formula	space group	system	theory	ΔE_sub [eV]
IrPtNi2Al4	Cm	Cu substituting for Ni (next to 8 Al, 4 Ir, 1 Ni and 1 Pt), 1 in 8	DFT-PBEsol	0.70
Ag2 Ba1 S3 Se1 Sn1	No. 1	manganese replacing silver (site 2 of 2), 1 in 8	PET-OMat-S (machine-learned potential)	0.05